DFT results

When aqueous [NbO(O2)2(OH)]²⁻ (roughly pentagonal pyramidal, singlet, ligand bound by 4 O; ligand, in any protonation state: peroxide) is calculated with ωB97M-V/SMD//B3LYP-D4 with no outer waters, the lowest Wiberg bond order from Nb to the ligand's O is 0.61, the highest Wiberg bond order from Nb to the ligand's O is 0.63, the Wiberg bond order from Nb to oxo is 1.62 and the Wiberg bond order from Nb to hydroxide is 0.60.